Simulation summary

crystal; theory; remark; 300 K min. thermal conductivity (Cahill-Pohl) [W/m-K]; high-temperature k_min from the Cahill model [W/m-K]; longitudinal acoustic velocity [km/s]; transverse speed of sound [km/s]
amorphous Si0.69Al0.2Zr0.11O1.135N0.51; r²SCAN+rVV10; a learned potential made the glass; 1.3; 1.6; 7.23; 4.13
amorphous B48N44H8 (at.%, mass density 2.924 g cm⁻³); r²SCAN+rVV10; a learned potential made the glass; 1.9; 4.7; 13.4; 8.06
amorphous SiO0.633N0.911; r²SCAN+rVV10; a learned potential made the glass; 1.4; 2.0; 8.57; 5.00
amorphous Si23C49N28 (at.%, mass density 2.348 g cm⁻³); r²SCAN+rVV10; "a learned potential made the glass; the alloy has partly unmixed"; 1.5; 2.3; 9.62; 5.73
amorphous Sb49Te29Se22; r²SCAN+rVV10; "a learned potential made the glass; its conductivities tend to be high"; 0.25; 0.25; 2.28; 1.21
amorphous (ZrO2)0.701(Al2O3)0.149(Sc2O3)0.149; r²SCAN+rVV10; a learned potential made the glass; 1.2; 1.4; 6.38; 3.44
amorphous AlPO4; r²SCAN+rVV10; a learned potential made the glass; 1.1; 1.2; 5.84; 3.42
amorphous (SiO2)0.656(TiO2)0.194(P2O5)0.075(ZrO2)0.075; r²SCAN+rVV10; a learned potential made the glass; 0.96; 1.1; 5.15; 3.12
amorphous Hf0.9Al0.05Si0.05O0.79N0.79; r²SCAN+rVV10; a learned potential made the glass; 0.93; 1.0; 4.96; 2.56
amorphous Sb24Te26Se22S28; r²SCAN+rVV10; "a learned potential made the glass; its conductivities tend to be high"; 0.27; 0.27; 2.33; 1.24
amorphous Ge8Se92; r²SCAN+rVV10; "a learned potential made the glass; its conductivities tend to be high"; 0.23; 0.23; 1.98; 1.04
amorphous (ZrO2)0.59(HfO2)0.41; r²SCAN+rVV10; a learned potential made the glass; 1.0; 1.1; 5.45; 2.73
amorphous Sb32S68; r²SCAN+rVV10; "a learned potential made the glass; its conductivities tend to be high"; 0.35; 0.35; 2.71; 1.48
amorphous (Al2O3)0.573(HfO2)0.291(La2O3)0.137; r²SCAN+rVV10; a learned potential made the glass; 1.1; 1.3; 5.90; 3.14
amorphous (ZrO2)0.41(SiO2)0.33(HfO2)0.26; r²SCAN+rVV10; a learned potential made the glass; 0.95; 1.1; 5.17; 2.75
amorphous Hf72Ti28 oxide; r²SCAN+rVV10; a learned potential made the glass; 0.97; 1.1; 5.04; 2.61